r2SCAN+rVV10 predicts that MgAl2Se4 (I-4) has a magnetic moment of 0.00 μB/atom.

DFT (r2SCAN) predicts that TcSb2 (Pnnm) has a magnetic moment of 0.33 μB/atom.

r2SCAN+rVV10 predicts that potassium yttrium zirconium selenide (K₆YZr₄Se₁₀) (P1̄) has a magnetic moment of 0.00 μB/atom.

DFT (r2SCAN) predicts that actinium arsenide (AcAs) (Fm3̄m) has a magnetic moment of 0.00 μB/atom.

r2SCAN+rVV10 predicts that Bi3InTe6 (R3m) has a magnetic moment of 0.00 μB/atom.

DFT (PBEsol) gives Th₂RhCu₂ intermetallic (Cmcm) a magnetic moment of 0.00 μB/atom.

hybrid DFT (HSE06) gives MgZnS2 (R3m) a magnetic moment of 0.00 μB/atom.

DFT (r2SCAN) gives tantalum nitride (Ta₂₀N₁₉) (R3̄m) a magnetic moment of 0.00 μB/atom.

r2SCAN+U predicts that KNaBaCu₄O₈ (Pmmn) has a magnetic moment of 0.00 μB/atom.

DFT (r2SCAN) gives zinc beryllium telluride (ZnBe₄Te₅) (I4̄) a magnetic moment of 0.00 μB/atom.

DFT (r2SCAN) predicts that LiLa₃Ta₂O₈F₄ (I4₁/a) has a magnetic moment of 0.00 μB/atom.

DFT (r2SCAN) gives PaNTe (P4/nmm) a magnetic moment of 0.00 μB/atom.